Computed values

a Mo3Ti(010) slab (P21/m) (t_film = 8.8 Å) was studied in vdW-DF2, where its density of electronic states g(E) within roughly 0.2 eV on either side of the Fermi level equals 0.880 states/eV per atom. Within r²SCAN+SOC, a Cu3Au-type Ir3Ti(311) slab (t_film = 4.6 Å) is found to have a density of electronic states g(E) within roughly 0.2 eV on either side of the Fermi level of 1.031 states/eV per atom. The (010) surface of Hf2Mo3Si4 (P21/c) (6.7 Å film) was studied in r²SCAN, where its density of electronic states g(E) within roughly 0.2 eV on either side of the Fermi level equals 0.469 states/eV per atom. a Ga3Mn2(110) slab (P4/m) (t_film = 8.5 Å) was studied in r²SCAN (remark: doubtful), where its density of electronic states g(E) within roughly 0.2 eV on either side of the Fermi level equals 0.473 states/eV per atom and its electron spin polarization in an energy window around EF equals -18.21 %. Within GGA-PBEsol, a Zn4RhIrSi2(11-20) slab (P-6m2) (t_film = 10.1 Å) is found to have a density of electronic states g(E) within roughly 0.2 eV on either side of the Fermi level of 0.325 states/eV per atom. a layered MoLiO2(10-10) slab (R-3m) (t_film = 8.0 Å) was studied in HSE (remark: doubtful: the cells may differ in a second way, such as a distortion that only some of them made, so their differences needn't come from the stated change), where its density of electronic states g(E) within roughly 0.2 eV on either side of the Fermi level equals 0.124 states/eV per atom. an Au2CaSi2(100) slab (I4/mmm) (t_film = 12.9 Å) was studied in r²SCAN+SOC, where its density of electronic states g(E) within roughly 0.2 eV on either side of the Fermi level equals 0.371 states/eV per atom. The (100) surface of MgY2Se3 (I4/mmm) (7.9 Å film) was studied in HSE, where its density of electronic states g(E) within roughly 0.2 eV on either side of the Fermi level equals 0.323 states/eV per atom. Al5Co4Nb (P4/mmm) was studied in optB86b-vdW, where its density of electronic states g(E) within roughly 0.2 eV on either side of the Fermi level equals 0.533 states/eV per atom. Within HSE, a Sc3SiSe2(001) slab (Immm) (t_film = 11.5 Å) is found to have a density of electronic states g(E) within roughly 0.2 eV on either side of the Fermi level of 0.338 states/eV per atom. The (10-10) surface of Y3Rh2PdIn3 (P-62m) (19.4 Å film) was studied in r²SCAN, where its density of electronic states g(E) within roughly 0.2 eV on either side of the Fermi level equals 0.669 states/eV per atom. Pd5Fe4 (I4/mmm) was studied in r²SCAN, where its density of electronic states g(E) within roughly 0.2 eV on either side of the Fermi level equals 0.881 states/eV per atom, its electron spin polarization in an energy window around EF equals -70.16 % and its maximum site-projected spin moment equals 3.313 μB. a Sn2InPd8(001) slab (Immm) (t_film = 6.1 Å) was studied in HSE, where its density of electronic states g(E) within roughly 0.2 eV on either side of the Fermi level equals 0.396 states/eV per atom. The (101) surface of Co5InAl4 (P4/mmm) (5.6 Å film) was studied in HSE, where its density of electronic states g(E) within roughly 0.2 eV on either side of the Fermi level equals 0.253 states/eV per atom, its electron spin polarization in an energy window around EF equals -19.78 % and its maximum site-projected spin moment equals 1.867 μB. Within GAM, a W(110) slab (Pm-3n) (t_film = 15.1 Å) is found to have a density of electronic states g(E) within roughly 0.2 eV on either side of the Fermi level of 0.760 states/eV per atom. Within r²SCAN, the (110) surface of Pd5Au4Bi (P4/mmm) (7.1 Å film) is found to have a density of electronic states g(E) within roughly 0.2 eV on either side of the Fermi level of 0.563 states/eV per atom.